MACE-MPA-0 (machine-learned potential) gives SnSiGeO6 in P1 an E_f of -2.08 eV/atom.
PBE gives a neutral Sn vacancy (4-fold site) in ZrSn2GeO8 in I-4 (24-atom cell) a mean radial displacement of the defect's first coordination shell (positive outward) of 0.103 angstrom and a max. displacement of host atoms of 0.204 angstrom.
PET-MAD-S 1.6+D3(BJ) (machine-learned potential) predicts that GaAlPSb in R3m, No. 160 has a K_0 of 66 GPa.
PBE gives ordered NaCl₀.₆I₀.₄ in C2/m, No. 12 a length of lattice vector a of 14.10 angstrom, a lattice parameter b of 4.284 angstrom, a unit-cell edge length c of 10.55 angstrom, a calculated density of 2.843 g/cm3, an average nearest-neighbour interatomic distance of 2.898 angstrom and a conventional-cell β of 119.5 °.
PBEsol gives SnGeSi in Imm2 a calculated bandgap of 0.00 eV.
r2SCAN+rVV10 gives barium tritelluride (BaTe₃) in P4̄2₁m, No. 113 (remark: doubtful: it includes the strain energy of another functional's geometry) an E_f of -1.03 eV/atom.
GFN1-xTB (tight binding) gives GeSi₂ in P1̄, No. 2 a calculated maximum gap around the Fermi energy of 0.366 eV and a calculated highest occupied to lowest unoccupied eigenvalue gap of 0.366 eV.
HSE06+D3(BJ) gives anti-Ruddlesden-Popper Ca₄Sb₂O a calculated maximum gap around the Fermi energy of 1.627 eV and a calculated highest occupied to lowest unoccupied eigenvalue gap of 1.627 eV.